Simulation summary

amorphous 2:1:1 indium-gallium-zinc oxide, Zn atom (bonded to 4 O; 3.98 Å from the defect) at an O vacancy with one H 2.9 Å away (charge -1; as H on metal; the missing O was bonded to 2 In, 1 Ga and 1 Zn; the metals nearest to the vacant site are Ga at 1.6 Å, In at 1.9 Å, Zn at 2.3 Å, In at 2.3 Å and Zn at 3.0 Å) by r2SCAN (remark: not checked against measurements; a learned potential made the glass; it may ionize in a larger cell; metals trap two of the electrons, and in HSE06 such forms are almost never as stable as charge +1; without the cell's charged background, about 0.2 eV higher per unit of positive charge; with the core hole its sign may differ) -> initial-state ΔBE(Zn 1s) vs. the Zn mean in the defect-free film -0.19 eV, Zn 1s binding energy shift without final-state effects, relative to the same atom in the absence of the defect 0.02 eV
In-Ga-O in the amorphous phase (In:Ga at. ratio 2:1), In atom (neighbours O at 2.08, 2.10, 2.20 and 2.25 Å; H at 1.79 Å; nearest metal In at 3.17 Å; 1.79 Å from the defect) at interstitial H (charge -1; as H on metal; nearest metals In at 1.8 Å, In at 2.3 Å, Ga at 2.5 Å, In at 3.2 Å and Ga at 3.5 Å) by r2SCAN (remark: such values missed their lab check, which had only other elements; a learned potential made the glass; usually not the lowest form at this charge) -> ¹¹⁵In nuclear quadrupole coupling constant (C_Q) 224 MHz, asymmetry parameter η of the electric field gradient tensor 0.62